Computed values

Q: What does r2SCAN+rVV10 give for hexagonal Ca2CuZn2Sb3 (#194)?
A: The interband ε2 (3 eV) is 22 and the interband ε2 (5 eV) is 9.6.